Calculated properties

At the MS-B86bl level, a Sb_{As} center (next to 6 Os and 3 Zr) in ZrOsAs (P31m) (substituted fraction x = 1/9) (remark: doubtful: it includes the strain energy of another functional's geometry) shows a substitution energy of 1.03 eV. According to GGA-PBEsol, Pd5O8 (F-43m) (remark: doubtful) has a formation energy of -0.35 eV/atom.